Simulation summary

Q: What does DD-PBE0 on HSE06 geometries give for Li on Zn's site next to interstitial F in InGaZnO4 (P2/m) (Ga and Zn ordered in rows, charge -1, spin 1/2, about C1 symmetry, nucleus: In with 6 O at 2.14 to 2.23 Å, 5.04 Å from the atom with the most spin) (remark: the sign means little, as η is near 1)?
A: The e²Qq/h of ¹¹⁵In is -155 MHz.